DFT results

DFT (PBEsol) gives SiN2 (Pa-3) (-1.2% uniaxial strain along [001]) (remark: doubtful) a directional harmonic mean hole mass ⟨1/m_h*⟩⁻¹ of 0.702 m_0.
r²SCAN+D3(BJ) gives N (nitrogen) (Immm, #71) (at 1.5 GPa) (remark: doubtful) a directional harmonic mean hole mass ⟨1/m_h*⟩⁻¹ of 4.059 m_0.
DFT (PBEsol) predicts that Pb₄SrSe₄S (Immm, #71) ((100) plane strained biaxially by -3%, remaining dimensions unchanged) (remark: doubtful) has a directional harmonic mean hole mass ⟨1/m_h*⟩⁻¹ of 0.163 m_0.
BLYP+D3 predicts that NaLiZnS2 (P3m1) (-0.75% biaxial strain in the (0001) plane) has a directional harmonic mean hole mass ⟨1/m_h*⟩⁻¹ of 0.759 m_0, an energy difference ΔE with respect to the unstrained lattice of 0.735 meV/atom and an average in-plane stress (σ_xx + σ_yy)/2 (tensile > 0) of -0.842 GPa.
r²SCAN+rVV10 gives CS2 (P42/mnm) (at 4 GPa) (remark: doubtful) a directional harmonic mean hole mass ⟨1/m_h*⟩⁻¹ of 0.638 m_0.
r²SCAN+D4 gives C₇H₅NO₅ (P1̄, #2) a directional harmonic mean hole mass ⟨1/m_h*⟩⁻¹ of 3.014 m_0.
r2SCAN meta-GGA gives kesterite copper zinc tin sulfide a directional harmonic mean hole mass ⟨1/m_h*⟩⁻¹ of 0.322 m_0.
WC gives Ag₃P (trisilver phosphide) (Pm3̄m, #221) a directional harmonic mean hole mass ⟨1/m_h*⟩⁻¹ of 0.610 m_0, an elastic stiffness constant C11 of 140.9 GPa, an elastic stiffness constant C12 of 11.70 GPa and an elastic stiffness constant C44 of -1.64 GPa.